Calculated properties

1. the gas-phase abstraction Ru(CH2CHCHCH2)(PhEt) + NH2 → Ru(cyclo[C(CHCH3)CHCHCHCHCH])(CH2CHCHCH2) + NH3, PhEt: ethylbenzene: r²SCAN-D4//ωB97X-D3(BJ) (remark: the same calculation in ωB97M-V missed its lab check on activation energies) activation enthalpy at 298 K (from separated reactants, doublet path) -4.2 kJ/mol
2. zircon-type hafnium silicate, complex of P at the Si position and a Si-site vacancy, charge 0, spin 1/2, about C1 symmetry, nucleus: O with 2 Hf at 1.94 to 1.97 Å, 2.5 Å from the atom with the most spin: DD-PBE0 on HSE06 geometries isotropic ¹⁷O hyperfine coupling a -17.9 MHz, axial ¹⁷O hyperfine coupling b (A∥ = a + 2b) -5.27 MHz, net spin on the atom (in its Voronoi cell) 0.029 electrons
3. surface reaction CH₂CHC* + O* ⟶ CHCHC* + OH* on the Pt(111) slab: r²SCAN+rVV10//rev-vdW-DF2 (remark: the same calculation in rev-vdW-DF2 missed its lab check) activation barrier from the separately adsorbed reactants 1.49 eV
4. a shorted capacitor of polar (Pca21) Hf0.5Zr0.5O2 (001) between Ta-ended TaN(111) electrodes, 8 cation planes thick, ordered alloy, rock-salt TaN strained to fit the film, abrupt single-domain model, polarization counted from cubic fluorite: LDA on r²SCAN+rVV10 geometries (remark: not checked against measurements; an electrode reconstructed) out-of-plane electric field in the film (negative if it opposes the polarization) 4.3 MV/cm
5. CH₃OH* → CH₃O* + H* on Ru(101̄5) already carrying 8.9 × 10¹⁴ O adatoms/cm², simulation cell of 1.35 nm² in the surface plane: harmonic transition-state theory on r²SCAN+rVV10//rev-vdW-DF2 (remark: the same calculation in rev-vdW-DF2 missed its lab check on clean surfaces' barriers; the layer rearranges into a higher form than its reference, and a lower one may exist; the search may have missed a lower arrangement of the layer; any barrier to entering the layer is left out) log10 of the reaction probability per collision from the gas (300 °C, if the layer doesn't block it) -5.1
6. alpha-GeSe (Pnma), interstitial Mn: r²SCAN+rVV10 (remark: this charge state isn't settled) Bader charge of the Mn atom (defect charge +2) 1.09 e, Bader charge of the Mn atom (defect charge 0) 1.00 e, Bader charge of the Mn atom (defect charge -1) 0.96 e
7. Pca2_1 HfO₂ (101) slab in vacuum (8 cation layers), polar axis: c, adsorbed HF: 3 per face, cell area: 36 Å²: one-shot HSE06 on r²SCAN+rVV10 orbitals and geometries (remark: not checked against measurements; it may have no barrier to the lower form; sensitive to the arrangement of H; only metastable; the k-mesh can miss a band edge) electron affinity (from the bulk band edge, polarization's positive face) 0.51 eV
8. chd(ads) → cyclo[CH₂CHCHCHCHCH](ads) + H(ads) on Cl-precovered Rh(111) (6.0 Cl per nm²), 1.01 nm² cell, chd: 1,3-cyclohexadiene: RPBE//rev-vdW-DF2 (remark: the layer rearranges into a higher form than its reference, and a lower one may exist; the clean surface's value is doubtful) energy of the transition state less that on the clean surface, both relative to the gas 1.70 eV